First-principles data

the gas-phase dissociative electron attachment e⁻ + CCl → C + Cl⁻ by PBE0-D3(BJ)//ωB97X-D3(BJ) (remark: not checked against measurements) -> thermodynamic energy threshold E_thr at 0 K 0.79 eV
gas-phase ion-pair formation e⁻ + AlMe2(OPh) → AlMe2⁺ + OPh⁻ + e⁻ by PBE0-D3(BJ)//ωB97X-D3(BJ) (remark: not checked against measurements) -> thermodynamic energy threshold E_thr at 0 K 8.18 eV
gas-phase dissociative electron attachment e⁻ + Si(OH)(OEt) → Si(OH) + OEt⁻ by ωB97M-V//ωB97X-D3(BJ) (remark: not checked against measurements) -> thermodynamic energy threshold E_thr at 0 K 3.26 eV
gas-phase ion-pair formation e⁻ + Et2S2 → CH3CH2S⁺ (rearranged) + CH3CH2S⁻ + e⁻, parent molecule: diethyl disulfide by B2GP-PLYP-D3(BJ)//ωB97X-D3(BJ) (remark: not checked against measurements) -> thermodynamic energy threshold E_thr at 0 K 8.06 eV